Calculations on gaseous InCp (name: (cyclopentadienyl)indium) with ωB97X-D3(BJ) yield a In-C distance (center to ligand) of 2.595 Å. With transition-state theory on optB88-vdW//r²SCAN+rVV10 (no better than guessing on published processes), we obtain for the initial uptake of (cyclopentadienyl)tris(dimethylamido)hafnium after the inhibitor trimethoxy(propyl)silane (100 Pa; a full layer wherever it stays) on clean Cu(111) surface versus an a-HfO2 surface with 6.7 OH groups per nm² (precursor supplied at 10 Pa) (remark: r2SCAN+rVV10 missed its lab check on sticking probabilities; first steps on ideal surfaces, not a film's selectivity; one patch of a glass that a learned potential made; this approach missed its lab check on selectivity) a log10 of the uptake rate on Cu(111) over that on HfO2 (150 °C) of 38.1. Calculations on Sn on Hf's site in monoclinic HfO2 (space group P21/c) (charge -2, no free-carrier scattering, 1e20 defects/cm³) with HSE06 (partly with r²SCAN force constants) + T-matrix and Boltzmann transport (remark: the same calculation in r2SCAN missed its lab check on dopants that give free carriers; the host's anharmonic force constants fit less well than usual) yield a mean phonon-defect scattering rate from the mass change alone (1.5 THz) of 0.13 ns⁻¹, a mean phonon-defect scattering rate from the mass change alone (2 THz) of 0.46 ns⁻¹, a mean phonon-defect scattering rate from the mass change alone (3 THz) of 3.5 ns⁻¹, a mean phonon-defect scattering rate from the mass change alone (4 THz) of 15 ns⁻¹, a mean phonon-defect scattering rate from the mass change alone (6 THz) of 23 ns⁻¹ and a mean phonon-defect scattering rate from the mass change alone (8 THz) of 33 ns⁻¹. Calculations on an O atom (bonded to 2 In and 2 Ga; 3.47 Å from the defect) at interstitial H (charge -1; as H on metal; nearest metals In at 1.8 Å, In at 2.1 Å, Ga at 3.3 Å, Zn at 3.4 Å and In at 3.6 Å) in amorphous 2:2:1 indium-gallium-zinc oxide with LAK on r²SCAN geometries (remark: such values missed their lab check; a learned potential made the glass; usually not the lowest form at this charge; the sign means little, as η is near 1) yield a quadrupole coupling C_Q of ¹⁷O of -2.37 MHz. With harmonic transition-state theory on rev-vdW-DF2, we obtain for the reaction Al(CH3)2F* → Al(CH3)2* + F* on Al-terminated Al3Ti(110) (remark: this method missed its lab check on barriers; further bonds break past the saddle) a log10 of the forward rate constant in s⁻¹ (200 °C) of 6.4, a log10 of the forward rate constant in s⁻¹ (300 °C) of 7.6, a log10 of the forward rate constant in s⁻¹ (400 °C) of 8.4, a log10 of the backward rate constant in s⁻¹ (300 °C, per site at unit coverages) of 10.5 and a log10 of the reaction probability per collision from the gas (300 °C) of 0.0. Calculations on the reaction O-Zr(NMe2)3* + O3 → O-Zr(NMe2)2(NMeCH2-OOOH)* (oxidant's insertion; following O-H* + Zr(NMe2)4 → O-Zr(NMe2)3* + HNMe2; the grafted Zr is bonded to two O of the surface) on hydroxylated monoclinic ZrO2(-111) with 4.5×10¹⁴ cm⁻² bridging OH groups (1.33 nm² simulation cell) with HSE06-D3(BJ)//r²SCAN+rVV10 (remark: not checked against measurements) yield a reaction energy (from the separated reactants to the product) of -2.26 eV and a reaction energy (from the separated reactants to the product, at the best site found) of -2.56 eV. With ωB97M(2) with measured sublimation enthalpies, we obtain for the process that consumes Mo(C6H6)2(g) and 6 H2(g) and evolves 6 C2H4(g) per atom of solid molybdenum deposited (remark: the same calculation in ωB97M-V missed its lab check) a reaction enthalpy at 298 K of 0.29 eV. With r²SCAN ΔSCF on r²SCAN+rVV10 geometries, we obtain for a Br atom (bonded to Ru of the surface) of reacted Br2 (split into 2 × Br (on Ru)) on Ru(0001) with one fcc-bound H atom per top-layer Ru atom (coverage 0.99 × 10¹⁴ cm⁻²) (remark: other products may be lower) a core-level Br 3d5/2 binding energy (from the Fermi level, calibrated to one measured line) of 67.01 eV. Calculations on an oxygen divacancy (Vac_O–Vac_O) in ordered Hf0.5Zr0.5O2 (space group Pc) (polar orthorhombic phase, Hf and Zr in alternate (001) planes, charge +1, spin 1/2, on the O site with 1 Hf and 2 Zr at a mean 2.11 Å and the O site with 2 Hf and 2 Zr at a mean 2.19 Å, about C1 symmetry, nucleus: Zr with 5 O at 2.03 to 2.29 Å, 3.93 Å from the atom with the most spin) with HSE yield a net f spin on the atom (in its PAW sphere) of 0.001 electrons. With r²SCAN, we obtain for an O atom (bonded to 1 In and 2 Ga; 3.06 Å from the defect) at an O vacancy (charge +2; the missing O was bonded to 2 In, 1 Ga and 1 Zn; nearest metals In at 2.3 Å, In at 2.3 Å, Zn at 2.5 Å, Ga at 2.9 Å and In at 3.3 Å) in amorphous 5:1:3 indium-gallium-zinc oxide (remark: such values missed their lab check; a learned potential made the glass; the structure isn't a minimum in HSE06; includes a lasting rearrangement of the glass) a quadrupole coupling C_Q of ¹⁷O of 5.15 MHz and a field-gradient asymmetry η of 0.56. Calculations on a Na substitutional on Mo (Na_Mo) in 3R-MoS2 (space group R3m) with HSE yield a distance from the Na atom to its nearest neighbour, S (charge -3) of 2.56 Å and a displacement of the Na atom from the lattice site (charge -3) of 0.02 Å. With r²SCAN+rVV10, we obtain for polar orthorhombic (Pca21) HfO2 with Ce on 6.25% of the cation sites ((111) film at +2% biaxial strain, one quasi-random Hf30Ce2O64 cell) a density of 10.039 g/cm³ and an effective polar phonon frequency of 281 cm-1. With RPBE//rev-vdW-DF2, we obtain for Ta(CH3O)3(NH)_ads → Ta(CH3OH)(CH3O)2N_ads on TaN(10-11) (ε phase, N surface termination) an activation barrier from the adsorbed reactant of 1.15 eV. Calculations on an O atom (bonded to 1 In, 1 Ga and 1 Zn; 3.82 Å from the defect) at interstitial H (charge -1; as H on metal; nearest metals Ga at 1.6 Å, Ga at 2.1 Å, Zn at 3.3 Å, In at 3.3 Å and Ga at 3.3 Å) in glassy InGaZnO4 with r²SCAN (remark: such values missed their lab check; a learned potential made the glass; usually not the lowest form at this charge) yield a quadrupole coupling C_Q of ¹⁷O of 3.56 MHz and a field-gradient asymmetry η of 0.81. Calculations on H2Se adsorbed on H-terminated Si(111), with one H on each top Si atom (molecularly adsorbed at 0.87 per nm²) with r²SCAN+rVV10 yield a deformation energy of the surface of 0.00 eV, a deformation energy of the adsorbate of 0.00 eV, an interaction energy of the deformed adsorbate and surface of -0.12 eV, a nonlocal dispersion term of the adsorption energy of -0.09 eV, a zero-point energy change on adsorption of 0.02 eV and a highest harmonic wavenumber of the adsorbate of 2430 cm-1. With LAK ΔSCF on r²SCAN geometries, we obtain for an In atom (with a share of the trapped electrons; neighbours O at 2.01, 2.15 and 2.17 Å; nearest metal In at 2.73 Å; 5.79 Å from the defect) at interstitial H (charge -1; as a hydroxyl; nearest metals In at 2.6 Å, In at 2.7 Å, In at 2.8 Å, In at 2.9 Å and In at 3.0 Å) in glassy In2O3 (remark: not checked against measurements; a learned potential made the glass; metals trap two of the electrons, and in HSE06 such forms are almost never as stable as charge +1; includes a lasting rearrangement of the glass; without the cell's charged background, about 0.2 eV higher per unit of positive charge) a core-level In 3d binding-energy shift (relative to its element's mean in the defect-free film) of 0.01 eV. With r²SCAN+rVV10 on r²SCAN geometries, we obtain for the recoil ejection of Se from the surface of MoSe2 (monolayer) (T = 0 K, cell area A = 1.51 nm², outward recoil ⊥ surface, outermost Se bound to 3 substrate Mo atoms) (remark: not checked against measurements) a frozen-atom removal energy (to take neutral Se far away with every atom frozen) of 5.90 eV. With r²SCAN+rVV10, we obtain for a free-standing (101) film of 6 cation layers cut from rutile (P42/mnm) TiO2 (2×1 cell, with 1 H2O taken up on each face per 50 Å² cell) (remark: not checked against measurements) a surface stress along the cell's 9.17 Å edge (positive if tensile) of 0.12 N/m, a surface stress perpendicular to the cell's 9.17 Å edge (positive if tensile) of 0.33 N/m and a magnitude of the shear surface stress along the cell's 9.17 Å edge of 0.62 N/m. With LDA, we obtain for wurtzite Al0.67Sc0.33N with Mg on 2.08% of the cation sites and Hf on 2.08% of the cation sites (stress-free, one quasi-random Al30Sc16HfMgN48 cell, single domain) (remark: not checked against measurements) an elastic constant C11 of 304 GPa, an elastic constant C12 of 159 GPa, an elastic constant C13 of 142 GPa, an elastic constant C33 of 175 GPa and an elastic constant C44 of 102 GPa. Calculations on Ni_3 adsorbed on pristine β-Si3N4(0001) (lowest-energy non-flat-lying structure) with r²SCAN+rVV10 (remark: the surface is metastable, as it has a lower form) yield a shortest Ni-Ni distance within the cluster of 2.28 Å, a shortest distance to a surface N atom of 2.04 Å, a net Bader charge on the cluster of 0.70 e, a net Hirshfeld spin moment on the cluster of 2.8 μB and an adhesion energy against the free cluster frozen in this shape (positive if bound) of 5.82 eV. Calculations on the gas-phase dissociation SiH2(NMe3) → SiH(NMe3) + H with B2GP-PLYP-D3(BJ)//ωB97X-D3(BJ) (remark: not checked against measurements) yield a bond dissociation energy at 0 K of 3.24 eV. With B3LYP-D4/C-PCM, we obtain for the fourth intermediate in the aqueous cleavage of the Si-N bond of Si(NH2)F2-NHSiH3 (a cluster model of silicon nitride) by water (helped by H3PO4) (3 further explicit waters, etchant at 1 mol/L, associative path; at this point: adduct) a Si-N distance (bond to the leaving group) of 1.966 Å. Calculations on Al3Ru2 (space group I4/mmm) (structure optimized with r2SCAN) with r²SCAN + SOC + Boltzmann transport with a constant relaxation time (remark: the same calculation in r2SCAN missed its lab check on Hall coefficients for a constant mean free path; so anisotropic that a polycrystal's value can lie far from the mean) yield an ordinary weak-field Hall coefficient at 295 K (negative if electron-like) (field along a) of 3.75 ×10⁻¹⁰ m³/C, an ordinary weak-field Hall coefficient at 295 K (negative if electron-like) (field along c) of 3.34 ×10⁻¹⁰ m³/C and an ordinary weak-field Hall coefficient at 295 K (negative if electron-like) (averaged over directions) of 3.62 ×10⁻¹⁰ m³/C. With r²SCAN with HSE06 band edges, we obtain for a W substitutional on Ti (W_Ti) in tetragonal perovskite TiBaO3 (at the chemical-potential limit giving the lowest formation energy, Δμ(W) = 0 eV, Δμ(Ti) = -3.43 eV (elemental references)) (remark: the perfect host is probably unstable at 0 K; not checked against measurements) a formation energy with Fermi level at valence band top (charge +2) of -5.80 eV and a formation energy with Fermi level in mid gap of -2.50 eV. Calculations on the gas-phase reaction GeCl3(OEt) → GeCl3(OH) + C2H4 with transition-state theory on CCSD(T)//PBE0-D3(BJ) (remark: not checked against measurements) yield a log10 of the high-pressure rate constant in s⁻¹ (200 °C) of -13.9, a log10 of the high-pressure rate constant in s⁻¹ (300 °C) of -9.0 and a log10 of the high-pressure rate constant in s⁻¹ (400 °C) of -5.6. Calculations on S on Sc's site in L12 Al3Sc (space group Pm-3m) with GGA-PBEsol (remark: not checked against measurements) yield a lowest principal value of the elastic dipole (positive if it expands the crystal) of -1.0 eV, a middle principal value of the elastic dipole (positive if it expands the crystal) of 5.7 eV and a highest principal value of the elastic dipole (positive if it expands the crystal) of 5.7 eV. With r²SCAN+rVV10//rev-vdW-DF2, we obtain for cyclo[C(CHCH3)CHCHCHCH]_ad + O_ad → cyclo[C(CHCH2)CHCHCHCH]_ad + OH_ad on the (111) surface of Rh (remark: the same calculation in rev-vdW-DF2 missed its lab check; the slab's lower magnetic state isn't used) an activation barrier from the separately adsorbed reactants of 1.35 eV. With r²SCAN, we obtain for an O atom (bonded to 1 In, 1 Ga and 1 Zn; 2.93 Å from the defect) at an O vacancy holding one H (charge -1; as H on metal; the missing O was bonded to 2 In and 1 Ga; nearest metals In at 1.4 Å, In at 1.8 Å, Ga at 2.3 Å, Zn at 3.4 Å and Zn at 3.4 Å) in amorphous In-Ga-Zn oxide (In:Ga:Zn = 1:3:2) (remark: such values missed their lab check; a learned potential made the glass; metals trap two of the electrons, and in HSE06 such forms are almost never as stable as charge +1) a quadrupole coupling C_Q of ¹⁷O of 6.38 MHz and a field-gradient asymmetry η of 0.21. Calculations on W in place of one Si atom 5.4 Å below the Si-terminated C49-TiSi2(021) surface (axes a < c < b) with r²SCAN+rVV10 on rescaled rev-vdW-DF2 geometries (remark: the same calculation in rev-vdW-DF2 missed its lab check on pure metals; the real surface would probably be partly covered by its own adatoms) yield a substitution energy (W taken from solid W, Si returned to solid Si) of 1.94 eV. Calculations on a Ge substitutional on Al (Ge_Al) in AlSb (space group F-43m) with DD-RSH-CAM yield a distance from the Ge atom to its nearest neighbour, Sb (charge 0) of 2.72 Å, a displacement of the Ge atom from the lattice site (charge 0) of 0.06 Å, a distance from the Ge atom to its nearest neighbour, Sb (charge -1) of 2.70 Å and a displacement of the Ge atom from the lattice site (charge -1) of 1.73 Å. With scalar-relativistic r²SCAN, we obtain for an isolated system of one neutral strontium atom and one neutral indium atom (lowest electronic state found, unrestricted calculation) a net number of unpaired spins (0.3 Å apart) of 1, a net number of unpaired spins (0.35 Å apart) of 3, a net number of unpaired spins (0.4 Å apart) of 3, a net number of unpaired spins (0.45 Å apart) of 5, a net number of unpaired spins (0.5 Å apart) of 3 and a net number of unpaired spins (0.6 Å apart) of 5. With harmonic transition-state theory on optB88-vdW//rev-vdW-DF2, we obtain for the reaction Hhfac* → hfac* + H* on Ir(111) (Hhfac: hexafluoroacetylacetone (enol), hfac: hexafluoroacetylacetonate) (remark: the same calculation in rev-vdW-DF2 missed its lab check on barriers) a log10 of the forward rate constant in s⁻¹ (200 °C) of 7.7, a log10 of the forward rate constant in s⁻¹ (300 °C) of 8.7, a log10 of the forward rate constant in s⁻¹ (400 °C) of 9.5, a log10 of the backward rate constant in s⁻¹ (300 °C, per site at unit coverages) of 7.5 and a log10 of the reaction probability per collision from the gas (300 °C) of 0.0.